Calculated properties

La2Rh2In [Immm] / DFT-r2SCAN (remark: metallic, and in good metals electrons carry most of the heat) / K/G 5.45 / longitudinal speed of sound 3.64 km s⁻¹ / sound velocity v_T (shear mode) 1.40 km s⁻¹ / mean acoustic wave velocity 1.58 km s⁻¹ / θ_D 165 K / minimum phonon thermal conductivity 0.44 W/m·K